DFT results

Crystal & Space group & Functional & Result \\
\hline
ScCo2RhC & P4/mmm & DFT (r2SCAN) & magnitude of C_Q(Co) 22.4 MHz; Co NQR frequency ν_NQR (highest line) 4.40 MHz; EFG tensor eigenvalue V_zz for Rh -5.78 ×10²¹ V/m²; EFG asymmetry parameter η at the Rh site 0.00; EFG tensor eigenvalue V_zz for C 0.27 ×10²¹ V/m²; EFG asymmetry parameter η at the C site 0.00 \\
Ni2Rh2GeSi & No. 99 & DFT (r2SCAN) & average imaginary part of the interband relative permittivity (800–2500 nm) 30 \\
BaGeO3 (barium germanate) & No. 15 & DFT (r2SCAN) & electron occupation of the 2p subshell per oxygen atom 5.2; band center ε_2p − E_VBM of occupied O states -1.98 eV \\
Pd7GaGe2 & No. 139 & DFT (r2SCAN) & E_f -0.5 eV atom⁻¹ \\
Cu8As2P & No. 71 & DFT (r2SCAN) & absorption cross section per unit volume of a small sphere in water from 400 to 700 nm 17 μm²/μm³; absorption cross section per unit volume of a small sphere in water from 700 to 1350 nm 6.2 μm²/μm³ \\
Ta2PtAl & No. 99 & DFT (r2SCAN) & average imaginary part of the interband relative permittivity (800–2500 nm) 42 \\
TlVTeO6 & P312 & DFT (r2SCAN) & rate of change of the band gap with pressure -187 meV/GPa; computed bandgap volume deformation potential α_V 7.65 eV; computed change in the smallest direct energy gap per unit volumetric strain 7.65 eV; B 41.0 GPa \\
Y2CoGe2 & No. 12 & DFT (r2SCAN) & shear elastic modulus 62.6 GPa; Young's modulus (Y) 153 GPa; Poisson ratio 0.22; mass per unit volume 6.40 g cm⁻³; B 92.0 GPa; elastic anisotropy (universal index) 0.11 \\
RhIrPt2 & I-4m2 & DFT (r2SCAN) & density of states at the Fermi energy 1.24 per eV per atom \\
Co5RuAl6 & No. 65 & DFT (r2SCAN) & E_f -0.6 eV atom⁻¹ \\
CoRhAs & No. 129 & DFT (r2SCAN) & E_f -0.3 eV atom⁻¹ \\
Cs3RbOs2O8 & P-3m1 & hybrid DFT (HSE06) & computed band gap 2.5 eV \\
La4InGe2 & No. 122 & DFT (r2SCAN) & La 5d PDOS at E_F (states/eV/La atom) 0.84; La 4f PDOS at E_F (states/eV/La atom) 0.11; In 5s PDOS at E_F (states/eV/In atom) 0.017; In 5p PDOS at E_F (states/eV/In atom) 1.60; Ge 4s PDOS at E_F (states/eV/Ge atom) 0.024; Ge 4p PDOS at E_F (states/eV/Ge atom) 0.57 \\
BiSF & No. 62 & r2SCAN+rVV10 & hole effective mass along [100] 0.82 m_0; hole effective mass along the b axis 0.94 m_0; m_h* along c 0.95 m_0 \\
BaZn2O3 & No. 71 & r2SCAN shifted to the HSE06 gap & static index of refraction (electronic only) 2.00; high-frequency relative permittivity 4.00; refractive index at a wavelength of 589 nm 2.05; birefringence Δn at long wavelengths 0.010; birefringence at a wavelength of 589 nm 0.010; Abbe number 30 \\
CaYPd4Ga2 & No. 187 & DFT (r2SCAN) & electron occupation of the 4d subshell per yttrium atom 1.9; centre of gravity of the occupied Y 4d states with respect to the Fermi energy -2.71 eV; electron occupation of the 4d subshell per palladium atom 9.4; centre of gravity of the occupied Pd 4d states with respect to the Fermi energy -3.30 eV; electron occupation of the 4s subshell per gallium atom 1.3; centre of gravity of the occupied Ga 4s states with respect to the Fermi energy -6.68 eV \\
HfZr2Ga2 & No. 127 & DFT (r2SCAN) & V/N 20 A^3/atom \\
Ca2RhIn8 & P4/mmm & DFT (r2SCAN) & absorption cross section per unit volume of a small sphere in water from 400 to 700 nm 14 μm²/μm³; absorption cross section per unit volume of a small sphere in water from 700 to 1350 nm 2.8 μm²/μm³ \\
SrSnAs & No. 129 & r2SCAN+rVV10 & maximum ρλ over the transport axes 69.3 ×10⁻¹⁶ Ω m² \\
LaGd2Mg3Ir3 & No. 38 & DFT (r2SCAN) & distance between the nearest magnesium and iridium atoms 2.67 angstrom; distance between the nearest gadolinium and iridium atoms 2.98 angstrom; distance between the nearest lanthanum and iridium atoms 3.04 angstrom \\
NaLi3Pa2S6 & No. 12 & DFT (r2SCAN) & density of states at the Fermi energy 0.18 per eV per atom \\
Ni2Pd & No. 71 & DFT (r2SCAN) & d_NN(Ni–Ni) 2.50 angstrom; distance between the nearest nickel and palladium atoms 2.56 angstrom \\
AuSbPo & No. 15 & r2SCAN+rVV10 & mean Bader effective charge Q_B of Au -0.52 e; mean Bader effective charge Q_B of Sb 0.43 e; mean Bader effective charge Q_B of Po 0.09 e \\
Sr3Ge2N2 & No. 11 & DFT (r2SCAN) & shear elastic modulus 33.1 GPa; Young's modulus (Y) 82.7 GPa; Poisson ratio 0.25; mass per unit volume 4.63 g cm⁻³; B 54.8 GPa; elastic anisotropy (universal index) 0.31 \\